DFT results

compound & symmetry & system & functional & result \\
\hline
SnSiO4 & C2221 & -1% biaxial strain in the (001) plane & DFT (PBEsol) & unit cell dimension a 7.119 Å; b 7.141 Å; lattice constant c 7.495 Å; D_calc 3.674 g cm⁻³; avg. NN distance r_NN 1.694 Å; d_min(O–first shell) 1.644 Å \\
HfZr2VN4 & Pmm2 & -1.2% uniaxial deformation along [010] & PET-OMat-S (machine-learned potential) & V/N 11.3 Å3/atom \\